Calculated properties

| Compound | Symmetry | Method | Result |
|---|---|---|---|
| Cs2U3MoO12 | R-3m | r²SCAN+U | V/N 18 Å³/atom |
| SrCu$_{5}$Ge$_{2}$ | #71 | r²SCAN | Re(ε) at 633 nm -9.5; imaginary part of the dielectric function at 633 nm 12 |